Calculated properties

Calculations on the (0001) Al4Co3 surface (No. 166) with RPBE yield an adsorption energy of intact N2 (RPBE) of -0.39 eV.
Calculations on the (011) surface of Mo4N3 (Imm2) with RPBE yield an adsorption energy of intact N2 (RPBE) of -1.26 eV.
Calculations on the (100) ReZr10Sb5 surface (No. 97) with RPBE yield an adsorption energy of intact N2 (RPBE) of -2.71 eV.
Calculations on the (211) surface of V3Zn (Pm-3n) with RPBE yield an adsorption energy of intact N2 (RPBE) of -2.50 eV.